Simulation summary

RbSmTe2 [R-3m] by r2SCAN+rVV10 (remark: without LO-TO splitting) => highest phonon wavenumber at q = 0 (without LO–TO splitting) 147 cm⁻¹
NbSe3 [P21/m] by r2SCAN+rVV10 (remark: without LO-TO splitting) => highest phonon wavenumber at q = 0 (without LO–TO splitting) 315 cm⁻¹
Nb21S8 [I4/m] by r²SCAN (remark: without LO-TO splitting) => highest phonon wavenumber at q = 0 (without LO–TO splitting) 416 cm⁻¹
Ba2Sr2P2O [I4/mmm] by r2SCAN+rVV10 (remark: without LO-TO splitting) => highest phonon wavenumber at q = 0 (without LO–TO splitting) 351 cm⁻¹
CaAlSiO4(OH) [P212121] by r²SCAN (remark: without LO-TO splitting) => highest phonon wavenumber at q = 0 (without LO–TO splitting) 2720 cm⁻¹
CsAsOF4 [P21/c] by r²SCAN (remark: without LO-TO splitting) => highest phonon wavenumber at q = 0 (without LO–TO splitting) 760 cm⁻¹
Mg3Si4O10(O2) [Cc] by r2SCAN+rVV10 (remark: without LO-TO splitting) => highest phonon wavenumber at q = 0 (without LO–TO splitting) 1103 cm⁻¹
RbGdO2 [R-3m] by r²SCAN (remark: without LO-TO splitting) => highest phonon wavenumber at q = 0 (without LO–TO splitting) 463 cm⁻¹
CuIn3P2Te2 [P-4m2] by r2SCAN+rVV10 (remark: without LO-TO splitting) => highest phonon wavenumber at q = 0 (without LO–TO splitting) 314 cm⁻¹
In2ThBr6 [C2/c] by r2SCAN+rVV10 (remark: without LO-TO splitting) => highest phonon wavenumber at q = 0 (without LO–TO splitting) 188 cm⁻¹
Bi2CoRuO8 [Cmmm] by r2SCAN+U (remark: without LO-TO splitting) => highest phonon wavenumber at q = 0 (without LO–TO splitting) 643 cm⁻¹
CaMnGe [P4/nmm] by r2SCAN+U (remark: without LO-TO splitting) => highest phonon wavenumber at q = 0 (without LO–TO splitting) 230 cm⁻¹
InCr2VO6 [R3] by r2SCAN+U (remark: without LO-TO splitting) => highest phonon wavenumber at q = 0 (without LO–TO splitting) 659 cm⁻¹
TeSe2 [R-3m] by r2SCAN+rVV10 (remark: has imaginary modes; without LO-TO splitting) => highest phonon wavenumber at q = 0 (without LO–TO splitting) 221 cm⁻¹
TbNiIn [P-62m] by r²SCAN (remark: without LO-TO splitting) => highest phonon wavenumber at q = 0 (without LO–TO splitting) 198 cm⁻¹
LaPdSn2 [Cmcm] by r²SCAN (remark: has imaginary modes; without LO-TO splitting) => highest phonon wavenumber at q = 0 (without LO–TO splitting) 206 cm⁻¹
BaSiSe3 [C2/m] by r2SCAN+rVV10 (remark: without LO-TO splitting) => highest phonon wavenumber at q = 0 (without LO–TO splitting) 472 cm⁻¹
Sr5Si2N6 [C2/c] by r²SCAN (remark: without LO-TO splitting) => highest phonon wavenumber at q = 0 (without LO–TO splitting) 841 cm⁻¹
pyrochlore gadolinium digermanate by r²SCAN (remark: without LO-TO splitting) => highest phonon wavenumber at q = 0 (without LO–TO splitting) 725 cm⁻¹
Ba4Mg(CN2)4F2 [P21/c] by r²SCAN (remark: without LO-TO splitting) => highest phonon wavenumber at q = 0 (without LO–TO splitting) 2110 cm⁻¹
SrLa2Se4 [Fd-3m] by r2SCAN+rVV10 (remark: without LO-TO splitting) => highest phonon wavenumber at q = 0 (without LO–TO splitting) 187 cm⁻¹
BaAg2F6 [P-31m] by PBEsol+U (remark: without LO-TO splitting) => highest phonon wavenumber at q = 0 (without LO–TO splitting) 431 cm⁻¹
Mn2ZrO6 [C2/m] by r2SCAN+U (remark: has imaginary modes; without LO-TO splitting) => highest phonon wavenumber at q = 0 (without LO–TO splitting) 773 cm⁻¹
EuPdP [P63/mmc] by r²SCAN (remark: without LO-TO splitting) => highest phonon wavenumber at q = 0 (without LO–TO splitting) 308 cm⁻¹